| Formula | Symmetry | Method | Result | experiment |
|---|---|---|---|---|
| La₂Cu(SeO₃)₄ | No. 14 | DFT (r2SCAN) | phonon cutoff frequency 845 cm⁻¹; phonon band center 344 cm⁻¹; ΘD from the first moment of the phonon DOS 661 K; largest phonon band gap 93 cm⁻¹; vibrational energy at 0 K 64.0 meV atom⁻¹; specific heat capacity at constant volume cV (T = 298 K) 0.429 J/(g K) | - |
| BaPo | Fm-3m | r²SCAN+rVV10 | phonon cutoff frequency 119 cm⁻¹; maximum ωLO(Γ) 119 cm⁻¹; phonon band center 70 cm⁻¹; ΘD from the first moment of the phonon DOS 134 K; largest phonon band gap 0 cm⁻¹; vibrational energy at 0 K 13.0 meV atom⁻¹ | - |
| KSmTe₂ | No. 166 | r²SCAN+rVV10 | phonon cutoff frequency 170 cm⁻¹; maximum ωLO(Γ) 170 cm⁻¹; phonon band center 100 cm⁻¹; ΘD from the first moment of the phonon DOS 191 K; largest phonon band gap 0 cm⁻¹; vibrational energy at 0 K 18.5 meV atom⁻¹ | - |
| CrP2S7 | C2 | r²SCAN+rVV10 | phonon cutoff frequency 575 cm⁻¹; phonon band center 262 cm⁻¹; ΘD from the first moment of the phonon DOS 502 K; largest phonon band gap 64 cm⁻¹; vibrational energy at 0 K 48.7 meV atom⁻¹; specific heat capacity at constant volume cV (T = 298 K) 0.627 J/(g K) | - |
| BiScO₃ | No. 14 | DFT (r2SCAN) | phonon cutoff frequency 644 cm⁻¹; maximum ωLO(Γ) 635 cm⁻¹; phonon band center 307 cm⁻¹; ΘD from the first moment of the phonon DOS 589 K; largest phonon band gap 0 cm⁻¹; vibrational energy at 0 K 57.1 meV atom⁻¹ | - |
| Ag₄MnGe₂S₇ | No. 9 | DFT (r2SCAN) | phonon cutoff frequency 424 cm⁻¹; maximum ωLO(Γ) 422 cm⁻¹; phonon band center 183 cm⁻¹; ΘD from the first moment of the phonon DOS 352 K; largest phonon band gap 19 cm⁻¹; vibrational energy at 0 K 34.1 meV atom⁻¹ | - |
| Sc₃NiSi₃ | No. 12 | DFT (r2SCAN) | phonon cutoff frequency 394 cm⁻¹; phonon band center 244 cm⁻¹; ΘD from the first moment of the phonon DOS 468 K; largest phonon band gap 17 cm⁻¹; vibrational energy at 0 K 45.3 meV atom⁻¹; specific heat capacity at constant volume cV (T = 298 K) 0.555 J/(g K) | - |
| Sb2Te3 | C2/m | r²SCAN+rVV10 | phonon cutoff frequency 174 cm⁻¹; maximum ωLO(Γ) 173 cm⁻¹; phonon band center 92 cm⁻¹; ΘD from the first moment of the phonon DOS 176 K; largest phonon band gap 0 cm⁻¹; vibrational energy at 0 K 17.0 meV atom⁻¹ | Sb2Te3 (R-3m): Debye temperature = 162 K |
| NbIrSn | F-43m | DFT (r2SCAN) | phonon cutoff frequency 246 cm⁻¹; maximum ωLO(Γ) 239 cm⁻¹; phonon band center 166 cm⁻¹; ΘD from the first moment of the phonon DOS 319 K; largest phonon band gap 0 cm⁻¹; vibrational energy at 0 K 31.0 meV atom⁻¹ | - |
| Sc2V4O9 | P2/c | r²SCAN+U | phonon cutoff frequency 698 cm⁻¹; phonon band center 376 cm⁻¹; ΘD from the first moment of the phonon DOS 721 K; largest phonon band gap 0 cm⁻¹; vibrational energy at 0 K 69.9 meV atom⁻¹; specific heat capacity at constant volume cV (T = 298 K) 0.645 J/(g K) | - |
| ZnGe(PO₄)₂ | No. 12 | DFT (r2SCAN) | phonon cutoff frequency 1248 cm⁻¹; maximum ωLO(Γ) 1248 cm⁻¹; phonon band center 507 cm⁻¹; ΘD from the first moment of the phonon DOS 974 K; largest phonon band gap 177 cm⁻¹; vibrational energy at 0 K 94.4 meV atom⁻¹ | - |
| KCdAs | P4/nmm | r²SCAN+rVV10 | phonon cutoff frequency 190 cm⁻¹; maximum ωLO(Γ) 190 cm⁻¹; phonon band center 113 cm⁻¹; ΘD from the first moment of the phonon DOS 217 K; largest phonon band gap 0 cm⁻¹; vibrational energy at 0 K 21.1 meV atom⁻¹ | - |
| UO₂(H₂PO₂)₂·H₂O | No. 14 | r²SCAN+rVV10 | phonon cutoff frequency 3573 cm⁻¹; maximum ωLO(Γ) 3573 cm⁻¹; phonon band center 819 cm⁻¹; ΘD from the first moment of the phonon DOS 1572 K; largest phonon band gap 917 cm⁻¹; vibrational energy at 0 K 152.4 meV atom⁻¹ | - |
| BaSe₂S | No. 113 | r²SCAN+rVV10 | phonon cutoff frequency 366 cm⁻¹; maximum ωLO(Γ) 365 cm⁻¹; phonon band center 141 cm⁻¹; ΘD from the first moment of the phonon DOS 270 K; largest phonon band gap 177 cm⁻¹; vibrational energy at 0 K 26.2 meV atom⁻¹ | - |
| CdZnSeS | No. 160 | DFT (r2SCAN) | phonon cutoff frequency 303 cm⁻¹; maximum ωLO(Γ) 303 cm⁻¹; phonon band center 159 cm⁻¹; ΘD from the first moment of the phonon DOS 305 K; largest phonon band gap 10 cm⁻¹; vibrational energy at 0 K 29.5 meV atom⁻¹ | - |
| half-Heusler TiRhSb | F-43m | DFT (r2SCAN) | phonon cutoff frequency 279 cm⁻¹; maximum ωLO(Γ) 279 cm⁻¹; phonon band center 185 cm⁻¹; ΘD from the first moment of the phonon DOS 356 K; largest phonon band gap 13 cm⁻¹; vibrational energy at 0 K 34.5 meV atom⁻¹ | - |